First-principles data

compound	space group	case	functional	result
Ca$_{2}$IrNi	R3m, no. 160	at the lattice parameters of Sr$_{2}$IrNi	r²SCAN+D3(BJ)	mean nearest-neighbor separation 2.699 Å; average nearest-neighbor distance at the 6-coordinate Ca site 2.998 Å
Nb2SiP	P4mm	-	r²SCAN-L	calculated bandgap energy 0.00 eV
CuAgGeS2Te	P1	-	DFT-r2SCAN	volume per atom 22.9 Å³/atom
Sr$_{2}$AgAuCu$_{2}$Si$_{4}$	C222, no. 21	-	SevenNet-l3i5 (machine-learned potential)	formation energy per atom -0.36 eV atom⁻¹
InAl$_{4}$SbAs$_{4}$	R3m, no. 160	(11$\bar{2}$0) plane strained biaxially by -1%	DFT-PBEsol	energy relative to the unstrained structure 2.041 meV per atom; average in-plane stress (tensile positive) -1.311 GPa
Pb$_{3}$Sb$_{2}$S$_{4}$Te$_{2}$	R$\bar{3}$m, no. 166	-	r²SCAN+rVV10	effective mass of electrons 0.12 m_e
AgCuSb	F$\bar{4}$3m, no. 216	-	optB88-vdW	volume per atom 21.7 Å³/atom
BaN6	Fddd	-	DFT (LDA)	volume per atom 15.8 Å³/atom